First-principles data

| crystal | case | method | remark | result |
|---|---|---|---|---|
| amorphous In-Zn mixed oxide with a molar In-to-Zn ratio of 1:5 | Zn atom (bonded to 4 O; 3.27 Å from the defect) at an O vacancy (charge 0; the missing O was bonded to 4 Zn; nearest metals Zn at 1.7 Å, Zn at 1.8 Å, Zn at 1.9 Å, Zn at 2.1 Å and Zn at 3.2 Å) | DFT (r2SCAN) | such values missed their lab check; a learned potential made the glass; it may ionize in a larger cell | C_Q(⁶⁷Zn) 29.7 MHz; η (EFG) 0.58 |
| amorphous InGaZnO₄ (a-InGaZnO₄) | Zn atom (bonded to 4 O; 3.65 Å from the defect) at an O vacancy with one H 2.1 Å away (charge -1; as H on metal; the missing O was bonded to 1 Ga and 2 Zn; the metals nearest to the vacant site are Zn at 1.4 Å, Ga at 1.6 Å, Zn at 2.8 Å, Zn at 3.4 Å and Zn at 3.6 Å) | HSE06 on r²SCAN geometries | such values missed their lab check; a learned potential made the glass; metals trap two of the electrons, and in HSE06 such forms are almost never as stable as charge +1 | C_Q(⁶⁷Zn) -35.9 MHz |
| amorphous Ga-Zn oxide (Ga:Zn = 1:5) | Zn atom (bonded to 4 O; 3.96 Å from the defect) at interstitial H (charge -1; as H on metal; nearest metals Zn at 1.7 Å, Zn at 1.7 Å, Zn at 2.2 Å, Zn at 2.8 Å and Zn at 3.4 Å) | DFT (r2SCAN) | such values missed their lab check; a learned potential made the glass; usually not the lowest form at this charge | C_Q(⁶⁷Zn) -17.9 MHz; η (EFG) 0.83 |
| amorphous Ga-Zn mixed oxide with a molar Ga-to-Zn ratio of 1:2 | Zn atom (bonded to 4 O at 1.91 to 2.06 Å) (the 3rd highest in coupling of 3 such), defect-free, quenched sample 4 | HSE06 on r²SCAN geometries | such values missed their lab check; a learned potential made the glass | C_Q(⁶⁷Zn) -23.7 MHz |
| In-Ga-Zn oxide (amorphous, 2:1:3 metal atomic ratio) | Zn atom (with a share of the trapped electrons; neighbours O at 1.90 and 2.01 Å; nearest metal In at 2.55 Å; 1.17 Å from the defect) at an O vacancy (charge 0; the missing O was bonded to 1 In and 2 Zn; nearest metals Zn at 1.2 Å, In at 1.8 Å, Zn at 2.5 Å, Zn at 3.3 Å and Zn at 3.3 Å) | HSE06 on r²SCAN geometries | such values missed their lab check; a learned potential made the glass | C_Q(⁶⁷Zn) 45.6 MHz; η (EFG) 0.59 |
| amorphous In-Zn oxide (In:Zn = 1:3) | Zn atom (bonded to 4 O; 3.68 Å from the defect) at an O vacancy (charge +2; the missing O was bonded to 1 In and 2 Zn; nearest metals Zn at 2.2 Å, In at 2.2 Å, Zn at 2.2 Å, Zn at 2.5 Å and Zn at 2.8 Å) | DFT (r2SCAN) | such values missed their lab check; a learned potential made the glass | C_Q(⁶⁷Zn) 19.9 MHz; η (EFG) 0.77 |
| amorphous Ga-Zn mixed oxide with a molar Ga-to-Zn ratio of 2:1 | Zn atom (bonded to 4 O at 1.91 to 2.12 Å), defect-free, quenched sample 5 | HSE06 on r²SCAN geometries | such values missed their lab check; a learned potential made the glass; the sign means little, as η is near 1 | C_Q(⁶⁷Zn) -16.1 MHz |
| amorphous Ga-Zn mixed oxide with a molar Ga-to-Zn ratio of 1:1 | Zn atom (bonded to 3 O; 3.78 Å from the defect) at an O vacancy (charge +2; the missing O was bonded to 3 Ga; nearest metals Ga at 1.8 Å, Ga at 2.2 Å, Ga at 2.5 Å, Zn at 2.9 Å and Zn at 3.8 Å) | LAK on r²SCAN geometries | such values missed their lab check; a learned potential made the glass; includes a lasting rearrangement of the glass | C_Q(⁶⁷Zn) 49.2 MHz |